DFT (PBEsol) predicts that Zr3Ti2Si3 (P63/mcm) has a N(E) within ~0.4 eV of EF of 0.581 states/eV per atom.
DFT (PBE) gives Zr7C3N4 (C2/m) ((001) biaxial strain, ε = -1.6%) a N(E) within ~0.4 eV of EF of 0.266 states/eV per atom, a ΔE vs. the undeformed cell of 10.66 meV per atom and an average in-plane normal stress (+ tensile, − compressive) of -8.501 GPa.